Relaxed structures from a DFT study of these cases:
- an O vacancy with added F near the interface of SiO2 on 4H-SiC(11-20)
- an O vacancy near the interface of SiO2 on 4H-SiC(11-20)

They can include metastable forms and reference structures, such as a clean host or a free molecule. Learned potentials proposed many of the starting structures, and made any amorphous part.

A periodic cell (C80FH4O56Si106, charge +1), relaxed in HSE06:
247
Lattice="10.6618 0 0 0 10.0772 0 0.455 0.5969 26.1351" pbc="T T T"
C 8.105 2.115 0.541
Si 2.8 0.153 0.632
C 2.827 2.076 0.596
C 6.416 9.52 0.619
Si 8.118 0.21 0.727
Si 4.573 5.189 0.736
C 4.552 7.076 0.669
Si 6.344 7.621 0.674
Si 1.025 2.636 0.779
Si 6.332 2.726 0.783
C 0.936 4.531 0.794
C 6.337 4.595 0.838
Si 9.924 5.352 0.802
C 10.051 7.221 0.752
C 1.08 9.514 0.759
Si 1.176 7.67 0.901
Si 9.022 2.728 2.146
Si 5.449 0.147 2.166
Si 0.127 0.17 2.23
Si 3.699 2.666 2.192
C 7.273 7.107 2.233
Si 9.048 7.771 2.242
C 3.675 9.615 2.204
C 9.016 9.658 2.24
C 5.462 2.035 2.268
C 0.12 2.054 2.27
C 3.685 4.55 2.253
C 9.028 4.619 2.283
Si 1.913 5.161 2.298
Si 7.252 5.224 2.322
Si 3.72 7.712 2.256
C 1.986 7.031 2.383
C 2.794 2.058 3.747
C 8.134 2.087 3.728
C 6.357 9.615 3.731
Si 2.801 0.166 3.751
Si 8.127 0.195 3.763
Si 1.013 2.679 3.798
Si 6.352 2.681 3.787
C 1.018 4.56 3.828
C 6.35 4.571 3.825
Si 4.58 5.199 3.787
Si 9.913 5.213 3.813
C 4.614 7.098 3.782
C 9.918 7.114 3.792
Si 1.037 7.719 3.828
Si 6.381 7.731 3.77
C 1.029 9.608 3.771
Si 0.134 0.167 5.308
Si 5.464 0.166 5.284
C 0.128 2.057 5.331
C 5.463 2.058 5.321
Si 3.685 2.682 5.292
Si 9.018 2.692 5.292
C 3.688 4.572 5.324
C 9.02 4.579 5.339
Si 1.916 5.202 5.341
Si 7.245 5.208 5.339
C 7.256 7.103 5.317
Si 3.701 7.723 5.308
Si 9.025 7.733 5.318
C 3.69 9.611 5.297
C 9.015 9.624 5.305
C 1.925 7.097 5.354
Si 2.799 0.167 6.833
Si 8.128 0.172 6.837
C 2.795 2.061 6.836
C 8.126 2.066 6.84
C 4.587 7.099 6.846
Si 6.36 7.727 6.841
C 6.353 9.615 6.834
Si 1.018 2.685 6.86
Si 6.35 2.685 6.851
C 1.024 4.574 6.876
C 6.354 4.574 6.873
Si 4.58 5.205 6.852
Si 9.913 5.21 6.86
C 9.917 7.105 6.858
Si 1.03 7.727 6.867
C 1.022 9.615 6.853
C 5.458 2.062 8.393
C 10.787 2.065 8.407
Si 3.681 2.684 8.368
Si 9.014 2.689 8.378
C 3.69 4.573 8.394
C 9.022 4.577 8.396
Si 1.917 5.207 8.399
Si 7.248 5.209 8.392
C 1.921 7.102 8.402
C 7.252 7.103 8.384
Si 3.696 7.724 8.37
Si 9.026 7.73 8.383
C 3.686 9.612 8.378
C 9.015 9.618 8.381
Si 5.461 10.245 8.37
Si 10.791 10.248 8.384
C 2.786 2.057 9.903
C 8.119 2.065 9.923
Si 1.012 2.689 9.942
Si 6.344 2.684 9.925
C 1.03 4.576 9.945
C 6.358 4.574 9.939
Si 4.584 5.205 9.918
Si 9.918 5.21 9.914
C 4.593 7.097 9.901
C 9.924 7.104 9.922
Si 1.033 7.73 9.925
Si 6.366 7.728 9.907
C 1.013 9.621 9.931
C 6.347 9.617 9.918
Si 2.79 10.241 9.908
Si 8.123 10.247 9.909
Si 3.666 2.677 11.422
Si 7.262 5.212 11.446
C 7.281 7.106 11.447
Si 3.703 7.714 11.418
Si 5.442 10.249 11.444
C 5.442 2.066 11.473
C 10.771 2.081 11.51
Si 9.002 2.689 11.452
C 3.696 4.561 11.463
C 9.034 4.579 11.457
Si 1.928 5.212 11.468
C 1.93 7.104 11.46
Si 9.054 7.739 11.451
C 3.678 9.603 11.453
C 9.007 9.623 11.451
Si 10.783 10.258 11.464
C 2.728 2.031 12.906
C 4.65 7.038 12.897
Si 6.378 7.748 12.944
C 8.081 2.047 12.991
Si 6.329 2.672 13.013
C 1.081 4.622 13.048
C 6.37 4.564 13.032
Si 4.592 5.17 12.988
Si 9.959 5.237 12.953
C 9.955 7.116 13.003
Si 1.077 7.75 13.004
C 0.998 9.622 13.004
C 6.304 9.635 12.989
Si 2.764 10.225 12.981
Si 8.087 10.225 12.976
Si 1.008 2.721 13.054
Si 3.559 2.581 14.411
Si 8.977 2.719 14.436
Si 7.355 5.334 14.38
Si 3.861 7.688 14.393
C 5.358 2.059 14.549
C 9.04 4.61 14.478
C 2.079 7.216 14.53
C 7.257 7.157 14.512
Si 9.032 7.71 14.525
C 3.718 9.531 14.488
C 8.984 9.561 14.464
Si 10.698 10.219 14.503
C 10.72 2.042 14.588
C 3.708 4.504 14.576
Si 1.971 5.345 14.585
Si 5.446 10.23 14.571
H 8.497 9.94 15.369
H 2.909 2.105 15.652
O 4.779 7.251 15.722
O 5.562 2.773 15.807
O 0.96 5.066 15.822
O 9.695 6.927 15.85
O 3.067 9.48 15.796
O 6.202 9.486 15.83
F 6.425 5.022 15.871
Si 10.021 5.325 15.919
O 0.565 9.47 15.852
O 0.336 2.447 15.971
O 8.457 2.352 15.962
Si 4.866 4.246 15.983
Si 6.294 7.854 15.983
Si 1.787 8.416 15.965
Si 9.694 2.811 16.94
O 9.591 4.433 17.205
O 1.665 7.619 17.348
O 4.419 4.644 17.437
O 6.938 7.482 17.421
O 9.7 2.083 18.338
Si 7.159 8.114 18.926
Si 4.56 4.3 19.025
Si 1.715 7.81 18.954
O 8.593 8.87 18.976
O 5.844 9.031 19.134
O 3.281 8.084 19.227
O 3.963 2.85 19.271
O 0.601 8.92 19.335
O 6.122 4.325 19.375
O 3.769 10.473 19.61
O 1.395 6.484 19.829
Si 9.33 2.127 19.911
O 3.747 5.37 19.874
Si 4.404 9.041 19.865
Si 9.818 9.213 20.006
O 7.782 2.481 20.133
O 7.196 7.064 20.137
Si 3.312 1.762 20.253
O 1.72 1.983 20.267
O 9.676 0.669 20.448
O 10.189 3.213 20.729
Si 6.892 3.704 20.666
Si 2.463 5.725 20.793
Si 1.007 2.985 21.317
O 7.744 4.879 21.343
O 1.771 4.404 21.38
O 9.723 8.422 21.397
O 4.589 8.664 21.42
Si 7.175 6.362 21.598
O 3.74 1.806 21.802
O 5.825 3.241 21.756
O 3.017 6.63 22.015
O 5.654 6.379 22.157
Si 4.406 7.384 22.393
Si 5.015 2.217 22.686
O 8.107 7.024 22.731
O 1.023 2.325 22.798
Si 8.992 8.369 22.832
O 5.912 0.936 23.011
O 7.998 9.593 23.147
Si 7.202 0.67 23.949
O 4.399 7.894 23.917
O 8.086 2.03 23.959
O 4.539 2.918 24.044
O 10.135 8.287 23.977
O 10.045 3.772 24.071
Si 0.864 3.141 24.183
O 2.228 4.026 24.364
O 7.598 4.559 24.464
Si 8.652 3.306 24.776
Si 3.643 3.669 25.14
Si 3.96 8.348 25.393
Si 10.304 8.978 25.421
O 6.486 10.472 25.403
Si 7.773 5.788 25.534
O 7.452 7.407 25.487
O 3.873 9.984 25.498
O 9.149 10.109 25.545
O 0.768 2.453 25.648
O 4.322 5.092 25.554
O 0.967 9.953 25.554
O 9.38 5.64 25.707
O 2.474 7.742 25.72
H 6.014 2.887 25.753
H 1.915 5.527 26.058

A periodic cell (C80FH4O56Si106, net moment 1 μB), relaxed in HSE06:
247
Lattice="10.6618 0 0 0 10.0772 0 0.455 0.5969 26.1351" pbc="T T T"
C 8.114 2.109 0.541
Si 2.809 0.142 0.627
C 2.84 2.066 0.593
C 6.425 9.515 0.619
Si 8.127 0.204 0.727
Si 4.581 5.182 0.733
C 4.558 7.069 0.666
Si 6.35 7.616 0.669
Si 1.037 2.63 0.78
Si 6.342 2.721 0.782
C 0.946 4.525 0.787
C 6.345 4.591 0.832
Si 9.932 5.347 0.798
C 10.058 7.215 0.751
C 1.085 9.507 0.752
Si 1.18 7.665 0.903
Si 9.033 2.725 2.145
Si 5.46 0.144 2.165
Si 0.138 0.168 2.227
Si 3.71 2.661 2.191
C 3.696 4.546 2.249
C 7.282 7.105 2.226
Si 9.058 7.768 2.24
C 3.685 9.611 2.198
C 9.027 9.655 2.237
C 5.473 2.031 2.265
C 0.132 2.052 2.27
C 9.04 4.616 2.278
Si 1.924 5.158 2.294
Si 7.263 5.222 2.316
Si 3.73 7.708 2.255
C 1.996 7.028 2.381
Si 2.813 0.165 3.749
C 2.806 2.057 3.743
C 8.146 2.087 3.724
C 6.37 9.615 3.726
Si 8.14 0.194 3.762
Si 1.026 2.679 3.798
Si 6.364 2.681 3.784
C 1.031 4.56 3.822
C 6.363 4.571 3.816
Si 4.592 5.198 3.784
Si 9.926 5.213 3.809
C 4.627 7.098 3.777
C 9.93 7.114 3.786
Si 1.05 7.719 3.827
Si 6.393 7.731 3.767
C 1.041 9.608 3.765
Si 0.148 0.17 5.307
Si 5.479 0.169 5.283
C 0.142 2.06 5.327
C 5.477 2.061 5.314
Si 3.7 2.685 5.291
Si 9.032 2.695 5.291
C 3.703 4.575 5.317
C 9.035 4.582 5.33
Si 1.931 5.205 5.337
Si 7.259 5.21 5.332
C 1.939 7.1 5.348
C 7.27 7.106 5.309
Si 3.716 7.726 5.307
Si 9.04 7.736 5.316
C 3.704 9.614 5.291
C 9.029 9.627 5.299
Si 2.815 0.172 6.833
Si 8.143 0.178 6.836
C 2.811 2.067 6.831
C 8.142 2.071 6.833
Si 6.366 2.692 6.848
Si 4.598 5.211 6.85
C 4.604 7.105 6.839
C 9.933 7.111 6.85
Si 6.377 7.733 6.84
C 1.038 9.621 6.846
C 6.368 9.621 6.827
Si 1.035 2.691 6.859
C 1.042 4.58 6.868
C 6.371 4.581 6.856
Si 9.93 5.215 6.855
Si 1.047 7.732 6.866
C 5.476 2.07 8.383
C 10.806 2.073 8.4
Si 3.7 2.693 8.368
Si 9.032 2.698 8.376
C 3.71 4.582 8.386
C 9.042 4.586 8.381
Si 1.937 5.215 8.396
Si 7.267 5.217 8.38
C 1.939 7.111 8.394
C 7.27 7.112 8.375
Si 3.714 7.732 8.371
Si 9.044 7.738 8.381
C 3.703 9.621 8.371
C 9.032 9.627 8.373
Si 0.146 10.258 8.383
Si 5.478 10.253 8.37
C 2.806 2.07 9.897
C 8.139 2.075 9.913
Si 1.033 2.701 9.941
Si 6.365 2.699 9.92
C 1.052 4.589 9.933
C 6.384 4.587 9.907
Si 4.611 5.215 9.917
Si 9.939 5.22 9.908
C 4.612 7.109 9.894
C 9.942 7.115 9.912
Si 1.051 7.741 9.924
Si 6.385 7.739 9.909
C 1.032 9.633 9.923
C 6.365 9.627 9.909
Si 2.809 10.254 9.909
Si 8.141 10.258 9.908
Si 3.693 2.697 11.422
Si 9.024 2.705 11.448
C 9.057 4.592 11.435
Si 7.281 5.225 11.435
C 7.298 7.121 11.44
Si 3.723 7.728 11.42
Si 9.068 7.749 11.45
C 3.696 9.619 11.447
C 9.026 9.636 11.442
Si 5.462 10.262 11.444
C 5.464 2.075 11.457
C 10.796 2.096 11.502
C 3.725 4.579 11.455
Si 1.96 5.225 11.462
C 1.949 7.119 11.451
Si 10.8 10.274 11.462
C 2.764 2.06 12.91
Si 9.99 5.246 12.936
C 4.667 7.058 12.894
C 8.104 2.061 12.979
Si 6.351 2.705 12.999
C 1.119 4.641 13.028
C 6.393 4.578 12.952
Si 4.627 5.182 12.999
C 9.969 7.127 12.991
Si 6.401 7.748 12.959
Si 1.089 7.765 12.999
C 1.018 9.64 12.995
C 6.32 9.65 12.985
Si 8.1 10.239 12.973
Si 2.785 10.256 12.979
Si 1.04 2.742 13.052
Si 3.6 2.636 14.423
Si 9.008 2.739 14.422
C 9.114 4.608 14.432
Si 7.353 5.26 14.416
Si 3.872 7.727 14.381
C 7.255 7.141 14.528
C 2.093 7.243 14.519
Si 9.025 7.699 14.518
C 3.734 9.572 14.479
C 8.998 9.56 14.451
Si 10.709 10.227 14.494
C 10.75 2.046 14.576
C 5.401 2.121 14.556
C 3.742 4.546 14.596
Si 2.009 5.364 14.577
Si 5.469 10.276 14.575
H 8.509 9.943 15.354
H 2.94 2.132 15.645
O 4.753 7.328 15.727
O 5.658 2.886 15.767
O 0.991 5.085 15.808
O 9.714 6.926 15.834
O 0.566 9.482 15.85
O 3.062 9.523 15.779
O 6.223 9.509 15.815
O 8.491 2.35 15.945
Si 10.045 5.323 15.885
O 0.365 2.448 15.961
Si 6.29 7.866 15.977
Si 1.799 8.44 15.951
Si 4.85 4.298 16.101
F 6.024 5.247 16.624
Si 9.719 2.823 16.919
O 9.625 4.441 17.186
O 1.676 7.651 17.344
O 6.909 7.588 17.448
O 3.975 4.255 17.455
O 9.72 2.099 18.327
Si 7.089 8.195 18.944
Si 4.386 4.089 19.008
Si 1.702 7.779 18.951
O 8.548 8.905 19.017
O 3.3 7.915 19.246
O 5.765 9.124 19.168
O 5.953 4.325 19.319
O 0.592 8.905 19.342
O 4.115 2.563 19.386
O 1.324 6.47 19.832
O 3.43 10.281 19.776
Si 9.269 2.131 19.876
O 3.519 5.065 19.925
Si 4.327 8.972 19.899
O 7.71 2.491 20.021
Si 9.806 9.223 20.007
O 7.09 7.137 20.155
O 1.7 2.126 20.298
O 9.65 0.684 20.436
Si 3.235 1.661 20.358
Si 6.789 3.697 20.563
O 10.078 3.199 20.766
Si 2.339 5.675 20.825
O 7.662 4.874 21.227
Si 0.893 3.023 21.367
O 9.726 8.437 21.406
O 4.595 8.598 21.441
O 1.523 4.494 21.544
Si 7.126 6.351 21.566
O 5.789 3.196 21.71
O 3.691 1.717 21.9
O 2.994 6.587 21.995
O 5.628 6.313 22.188
Si 4.381 7.32 22.401
Si 5.009 2.194 22.685
O 8.096 6.99 22.69
O 0.967 2.286 22.816
Si 8.977 8.338 22.824
O 5.926 0.929 23.014
O 7.987 9.56 23.162
O 4.375 7.845 23.923
Si 7.212 0.659 23.95
O 8.107 2.014 23.96
O 4.576 2.926 24.046
O 10.115 8.254 23.982
O 10.054 3.779 24.095
Si 0.863 3.122 24.193
O 2.241 3.988 24.36
O 7.606 4.549 24.46
Si 8.658 3.296 24.777
Si 3.659 3.654 25.137
Si 3.959 8.33 25.392
Si 10.306 8.963 25.415
O 6.493 10.474 25.407
Si 7.777 5.782 25.527
O 7.451 7.4 25.478
O 0.97 9.939 25.545
O 3.878 9.967 25.492
O 9.155 10.098 25.544
O 4.323 5.084 25.555
O 0.772 2.439 25.66
H 6.028 2.884 25.75
O 9.383 5.645 25.705
O 2.473 7.729 25.724
H 1.926 5.519 26.051

A periodic cell (C80FH4O56Si106, net moment 1 μB), relaxed in HSE06:
247
Lattice="10.6618 0 0 0 10.0772 0 0.455 0.5969 26.1351" pbc="T T T"
C 8.08 2.11 0.54
Si 2.779 0.148 0.623
C 2.8 2.076 0.596
C 6.391 9.512 0.626
Si 8.091 0.207 0.728
Si 4.554 5.188 0.734
C 4.528 7.074 0.655
C 10.027 7.221 0.743
Si 6.323 7.615 0.675
Si 0.999 2.634 0.773
Si 6.309 2.723 0.784
C 0.914 4.53 0.793
C 6.318 4.593 0.836
Si 9.903 5.351 0.799
C 1.057 9.512 0.757
Si 1.152 7.668 0.896
Si 8.998 2.725 2.144
Si 5.427 0.143 2.17
Si 0.104 0.168 2.228
Si 3.675 2.664 2.192
C 3.665 4.549 2.249
C 7.251 7.103 2.232
Si 3.698 7.71 2.248
Si 9.025 7.769 2.238
C 3.652 9.613 2.197
C 8.992 9.655 2.238
C 5.438 2.032 2.267
C 0.096 2.051 2.264
C 9.007 4.617 2.278
Si 1.892 5.159 2.296
Si 7.231 5.22 2.322
C 1.964 7.029 2.377
Si 2.78 0.163 3.749
C 2.772 2.055 3.745
C 8.112 2.084 3.725
C 6.336 9.612 3.73
Si 8.106 0.192 3.764
Si 0.991 2.676 3.795
Si 6.329 2.678 3.788
C 0.997 4.557 3.822
C 6.329 4.568 3.821
Si 4.558 5.196 3.785
Si 9.892 5.21 3.811
C 4.593 7.096 3.774
C 9.897 7.111 3.785
Si 1.016 7.716 3.825
Si 6.36 7.728 3.77
C 1.007 9.606 3.766
Si 0.113 0.164 5.308
Si 5.444 0.163 5.287
C 0.108 2.055 5.325
C 5.443 2.055 5.319
Si 3.665 2.679 5.295
Si 8.997 2.689 5.293
C 3.668 4.57 5.317
C 8.999 4.577 5.333
Si 1.895 5.199 5.338
Si 7.224 5.204 5.339
C 1.904 7.095 5.347
C 7.235 7.1 5.313
Si 3.681 7.72 5.305
Si 9.005 7.73 5.317
C 3.669 9.61 5.292
C 8.994 9.621 5.301
Si 2.78 0.164 6.835
Si 8.109 0.169 6.839
C 2.776 2.058 6.837
C 8.107 2.063 6.837
Si 4.56 5.202 6.848
C 4.567 7.097 6.838
Si 6.341 7.724 6.844
C 1.002 9.612 6.846
C 6.333 9.612 6.831
Si 0.999 2.683 6.86
Si 6.33 2.683 6.855
C 1.003 4.571 6.867
C 6.334 4.572 6.866
Si 9.892 5.206 6.859
C 9.897 7.102 6.852
Si 1.01 7.724 6.866
C 5.442 2.059 8.393
C 10.772 2.062 8.402
Si 3.664 2.682 8.379
Si 8.997 2.686 8.382
C 3.67 4.57 8.379
C 9.002 4.574 8.388
Si 1.896 5.204 8.394
Si 7.228 5.204 8.394
C 1.902 7.1 8.394
C 7.233 7.099 8.38
Si 3.677 7.723 8.37
Si 9.007 7.726 8.384
C 3.667 9.611 8.374
C 8.997 9.614 8.376
Si 5.443 10.241 8.375
Si 10.773 10.246 8.384
C 2.773 2.057 9.916
C 8.108 2.06 9.921
Si 1 2.688 9.945
Si 6.331 2.682 9.933
C 1.007 4.575 9.927
C 6.339 4.572 9.93
Si 4.565 5.202 9.906
Si 9.895 5.205 9.916
C 4.572 7.097 9.892
C 9.904 7.1 9.917
Si 1.012 7.728 9.923
Si 6.348 7.723 9.913
C 0.997 9.619 9.922
C 6.331 9.611 9.913
Si 2.774 10.242 9.914
Si 8.108 10.243 9.912
C 3.672 4.562 11.428
C 9.004 4.571 11.444
C 7.262 7.097 11.444
Si 3.682 7.719 11.417
C 8.994 9.618 11.445
Si 5.43 10.24 11.45
C 5.435 2.056 11.474
C 10.774 2.079 11.508
Si 3.662 2.679 11.452
Si 8.996 2.684 11.459
Si 1.904 5.211 11.454
Si 7.234 5.201 11.464
C 1.908 7.105 11.451
Si 9.031 7.731 11.454
C 3.66 9.608 11.452
Si 10.77 10.259 11.461
C 4.63 7.047 12.881
C 8.08 2.037 12.992
C 2.771 2.053 12.978
Si 6.322 2.679 13.016
C 1.028 4.624 13.005
C 6.345 4.56 13.008
Si 4.58 5.181 12.957
Si 9.904 5.225 12.956
C 9.924 7.108 13.001
Si 6.366 7.715 12.96
Si 1.046 7.756 12.995
C 0.986 9.627 12.991
C 6.296 9.609 12.983
Si 2.76 10.244 12.995
Si 8.07 10.214 12.977
Si 1.032 2.723 13.059
Si 9.004 2.714 14.426
C 3.555 4.528 14.372
Si 3.838 7.681 14.384
Si 3.62 2.667 14.533
C 9.017 4.591 14.478
Si 1.919 5.376 14.524
C 7.209 7.102 14.541
C 2.046 7.242 14.514
Si 8.982 7.668 14.532
C 3.708 9.528 14.479
C 8.962 9.531 14.458
Si 10.675 10.21 14.486
C 10.746 2.028 14.565
C 5.408 2.059 14.58
Si 7.207 5.211 14.567
Si 5.439 10.221 14.56
H 8.478 9.925 15.359
O 4.731 7.256 15.72
H 2.96 2.194 15.762
O 5.838 2.596 15.84
O 0.957 5.078 15.782
O 0.542 9.483 15.845
O 3.047 9.498 15.783
O 6.18 9.469 15.827
O 0.4 2.416 15.943
Si 10.017 5.301 15.899
O 9.674 6.904 15.853
Si 1.768 8.435 15.949
O 8.549 2.282 15.951
Si 6.252 7.83 15.969
Si 6.143 4.088 16.413
Si 9.77 2.783 16.924
O 9.71 4.397 17.209
O 4.883 4.651 17.298
O 6.911 7.443 17.407
O 1.648 7.669 17.353
F 7.227 3.865 17.546
O 9.762 2.051 18.328
Si 4.53 4.39 18.863
Si 1.626 7.93 18.945
Si 7.12 8.113 18.887
O 8.52 8.927 18.944
O 3.787 2.978 19.023
O 5.784 8.989 19.078
O 3.148 8.312 19.286
O 0.497 9.034 19.278
O 3.57 5.511 19.494
O 3.99 0.559 19.667
O 5.871 4.378 19.733
Si 9.311 2.176 19.872
O 1.296 6.625 19.851
Si 4.396 9.12 19.876
O 7.774 2.597 20.046
Si 9.728 9.283 19.982
Si 3.361 1.918 20.147
O 7.197 7.106 20.131
O 1.754 1.933 20.272
O 9.552 0.719 20.475
Si 2.44 5.774 20.626
O 10.211 3.224 20.698
Si 6.92 3.751 20.764
O 1.811 4.417 21.214
Si 1.038 3.001 21.257
O 7.837 4.949 21.306
O 9.674 8.473 21.37
O 4.604 8.679 21.413
Si 7.203 6.397 21.581
O 3.869 2.182 21.652
O 3.082 6.579 21.881
O 6.165 3.23 22.065
O 5.686 6.391 22.156
Si 4.415 7.373 22.349
Si 5.064 2.282 22.713
O 8.112 7.05 22.739
O 1.059 2.392 22.763
Si 8.971 8.407 22.816
O 5.792 0.89 23.047
O 7.945 9.602 23.146
Si 7.12 0.655 23.949
O 4.334 7.863 23.886
O 8.011 2.01 23.982
O 10 3.733 24.05
O 10.124 8.329 23.953
O 4.486 2.9 24.072
Si 0.843 3.162 24.164
O 2.194 4.066 24.372
O 7.575 4.556 24.466
Si 8.609 3.287 24.77
Si 3.604 3.681 25.147
Si 3.929 8.335 25.369
Si 10.282 8.985 25.414
O 6.439 10.445 25.415
Si 7.758 5.784 25.532
O 7.436 7.403 25.489
O 3.836 9.971 25.485
O 9.124 10.107 25.547
O 0.755 2.461 25.627
O 4.3 5.097 25.554
O 0.945 9.957 25.551
O 9.367 5.635 25.696
O 2.444 7.735 25.713
H 5.992 2.885 25.754
H 1.892 5.528 26.059

A periodic cell (C80FH4O56Si106, charge -1), relaxed in HSE06:
247
Lattice="10.6618 0 0 0 10.0772 0 0.455 0.5969 26.1351" pbc="T T T"
C 8.082 2.111 0.542
Si 2.781 0.148 0.628
C 2.801 2.075 0.597
C 6.394 9.512 0.63
Si 8.094 0.207 0.733
Si 4.555 5.187 0.737
C 4.53 7.074 0.658
C 10.03 7.22 0.745
Si 6.325 7.615 0.68
Si 1 2.632 0.775
Si 6.31 2.724 0.787
C 0.915 4.529 0.793
C 6.319 4.594 0.837
Si 9.904 5.35 0.802
C 1.06 9.512 0.759
Si 1.155 7.667 0.899
Si 8.999 2.724 2.149
Si 5.429 0.142 2.174
Si 0.107 0.166 2.233
Si 3.676 2.663 2.195
C 3.666 4.547 2.248
C 7.253 7.101 2.232
Si 9.028 7.767 2.243
C 3.654 9.612 2.198
C 8.995 9.654 2.239
C 0.097 2.05 2.263
C 5.44 2.031 2.267
C 9.008 4.616 2.278
Si 1.893 5.157 2.299
Si 7.232 5.219 2.325
Si 3.7 7.709 2.253
C 1.966 7.027 2.377
C 2.773 2.053 3.743
C 8.113 2.083 3.724
C 6.338 9.611 3.73
Si 2.782 0.162 3.753
Si 8.108 0.19 3.769
Si 0.992 2.674 3.798
Si 6.33 2.676 3.791
C 0.998 4.556 3.821
C 6.33 4.566 3.82
Si 4.56 5.194 3.788
Si 9.893 5.208 3.815
C 4.595 7.094 3.774
C 9.899 7.109 3.785
Si 1.019 7.714 3.83
Si 6.362 7.727 3.774
C 1.009 9.604 3.766
Si 0.115 0.162 5.313
Si 5.445 0.161 5.291
C 0.109 2.052 5.324
C 5.443 2.053 5.316
Si 3.665 2.677 5.298
Si 8.998 2.687 5.297
C 3.669 4.567 5.313
C 9 4.574 5.331
Si 1.896 5.196 5.342
Si 7.225 5.202 5.342
C 1.906 7.092 5.346
C 7.237 7.098 5.311
Si 3.683 7.718 5.311
Si 9.007 7.727 5.322
C 3.67 9.607 5.29
C 8.996 9.619 5.301
Si 2.781 0.161 6.84
Si 8.11 0.166 6.844
C 2.777 2.055 6.833
C 8.107 2.059 6.834
C 4.569 7.094 6.836
C 9.899 7.099 6.85
Si 6.343 7.72 6.848
C 1.004 9.609 6.845
C 6.334 9.609 6.829
Si 1 2.679 6.865
Si 6.33 2.68 6.858
C 1.004 4.568 6.864
C 6.335 4.569 6.862
Si 4.561 5.199 6.852
Si 9.893 5.202 6.864
Si 1.013 7.72 6.872
C 5.442 2.055 8.387
C 10.772 2.057 8.398
Si 3.664 2.679 8.383
Si 8.998 2.682 8.386
C 3.671 4.568 8.371
C 9.002 4.57 8.384
Si 1.898 5.199 8.4
Si 7.228 5.2 8.397
C 1.904 7.095 8.392
C 7.234 7.095 8.377
Si 3.679 7.718 8.377
Si 9.008 7.721 8.39
C 3.668 9.607 8.371
C 8.998 9.61 8.374
Si 5.443 10.238 8.379
Si 10.775 10.242 8.391
C 2.773 2.051 9.907
C 8.107 2.055 9.916
Si 1.001 2.683 9.95
Si 6.329 2.681 9.936
C 1.008 4.57 9.924
C 6.339 4.569 9.92
Si 4.562 5.195 9.915
Si 9.896 5.199 9.921
C 4.574 7.092 9.89
C 9.905 7.095 9.914
Si 1.016 7.721 9.932
Si 6.347 7.718 9.918
C 0.998 9.613 9.92
C 6.332 9.607 9.909
Si 2.775 10.239 9.92
Si 8.107 10.239 9.916
C 3.679 4.561 11.419
C 9.001 4.567 11.438
C 1.91 7.096 11.45
C 7.262 7.094 11.44
Si 3.686 7.709 11.429
C 3.661 9.601 11.448
C 8.994 9.612 11.441
C 5.434 2.053 11.464
C 10.772 2.073 11.504
Si 3.658 2.682 11.454
Si 8.996 2.681 11.461
Si 1.911 5.198 11.467
Si 7.228 5.196 11.465
Si 9.031 7.724 11.458
Si 5.426 10.239 11.451
Si 10.771 10.254 11.467
C 4.63 7.036 12.883
C 2.773 2.045 12.966
C 8.078 2.032 12.986
Si 6.317 2.684 13.015
C 1.027 4.619 13.009
C 6.342 4.56 12.989
Si 4.544 5.151 13.013
Si 9.912 5.213 12.956
C 9.926 7.099 12.994
Si 1.055 7.74 13.005
Si 6.356 7.711 12.959
C 0.989 9.616 12.989
C 6.292 9.608 12.978
Si 2.763 10.248 12.999
Si 8.066 10.211 12.976
Si 1.043 2.724 13.058
Si 8.998 2.712 14.424
Si 3.844 7.661 14.396
C 8.964 9.525 14.45
Si 3.619 2.753 14.508
C 3.652 4.573 14.475
C 9.008 4.588 14.473
Si 2.009 5.327 14.536
C 7.21 7.109 14.535
C 2.051 7.225 14.515
Si 8.985 7.66 14.524
C 3.709 9.516 14.478
Si 10.677 10.204 14.482
C 10.742 2.022 14.56
C 5.394 2.066 14.566
Si 7.184 5.213 14.553
Si 5.427 10.237 14.556
H 8.479 9.919 15.349
H 2.953 2.193 15.704
O 4.742 7.301 15.749
O 5.832 2.605 15.824
O 0.97 5.064 15.763
O 9.682 6.897 15.842
O 0.536 9.468 15.842
O 3.035 9.497 15.778
O 6.2 9.497 15.818
O 0.396 2.403 15.943
Si 10.036 5.293 15.877
Si 1.767 8.422 15.934
O 8.545 2.274 15.95
Si 6.263 7.857 15.959
Si 6.022 4.144 16.337
Si 9.765 2.786 16.91
O 9.715 4.397 17.2
O 4.825 4.687 17.325
O 6.925 7.482 17.407
O 1.642 7.673 17.357
F 7.156 3.954 17.454
O 9.76 2.059 18.324
Si 4.533 4.405 18.877
Si 1.634 7.929 18.941
Si 7.131 8.13 18.885
O 8.534 8.942 18.96
O 3.825 2.978 19.068
O 5.8 9.01 19.108
O 3.166 8.282 19.287
O 0.52 9.047 19.297
O 3.566 5.5 19.549
O 3.947 0.543 19.671
O 5.886 4.419 19.735
Si 9.31 2.188 19.861
O 1.293 6.637 19.867
Si 4.395 9.117 19.876
O 7.772 2.606 20.04
Si 9.746 9.3 19.986
O 7.211 7.115 20.129
Si 3.355 1.915 20.161
O 1.748 1.963 20.273
O 9.563 0.736 20.481
O 10.2 3.239 20.699
Si 2.428 5.786 20.653
Si 6.919 3.762 20.756
Si 1.024 3.017 21.262
O 1.786 4.439 21.257
O 7.835 4.95 21.327
O 9.69 8.491 21.379
O 4.595 8.689 21.422
Si 7.204 6.404 21.574
O 3.85 2.142 21.679
O 3.071 6.591 21.911
O 6.146 3.225 22.044
O 5.687 6.404 22.154
Si 4.413 7.381 22.354
Si 5.062 2.275 22.712
O 8.114 7.059 22.735
O 1.045 2.39 22.764
Si 8.977 8.412 22.815
O 5.801 0.889 23.053
O 7.954 9.608 23.153
O 4.347 7.868 23.894
Si 7.128 0.659 23.953
O 8.017 2.015 23.982
O 10.125 8.327 23.959
O 4.497 2.902 24.075
O 10.004 3.742 24.059
Si 0.844 3.161 24.165
O 2.199 4.06 24.371
O 7.577 4.558 24.468
Si 8.612 3.29 24.774
Si 3.609 3.678 25.149
Si 3.934 8.336 25.375
Si 10.284 8.985 25.418
O 6.445 10.449 25.419
Si 7.757 5.786 25.534
O 7.436 7.404 25.491
O 3.84 9.972 25.489
O 0.758 2.459 25.627
O 4.301 5.096 25.555
O 0.947 9.957 25.553
O 9.128 10.109 25.551
O 9.367 5.639 25.699
O 2.447 7.737 25.714
H 5.996 2.889 25.754
H 1.892 5.526 26.058
